Compound; Space group; Method; Result
rhombohedral PbY2CdO6; R3; r²SCAN; "electron density-of-states effective mass 0.47 m_e; effective DOS N_c (T = 300 K) 8.2e+18 cm⁻³; energy separation between the two lowest conduction bands 3.42 eV; hole effective mass m_h* 4.4 m_e; hole DOS mass m_dh 8.6 m_e; VB effective density of states at 300 K 6.4e+20 cm⁻³"
monoclinic Ru2O5; C2/m; r²SCAN; "average Ru Bader charge 2.12 e; average O Bader charge -0.85 e"
tetragonal YBiO2Br2; P4mm; r²SCAN with spin–orbit coupling; "VB spin splitting 21 meV; valence-band spin-splitting constant 0.22 eV Å; conduction-electron spin splitting 16 meV; SOC-induced spin-splitting parameter α (conduction band) 0.46 eV Å"
Hf3Rh2Ir; P-3m1; r²SCAN; "reflectance at a wavelength of 450 nm 32 %; reflectance at a wavelength of 550 nm 34 %; reflectance at a wavelength of 633 nm 56 %; reflectance at a wavelength of 650 nm 59 %"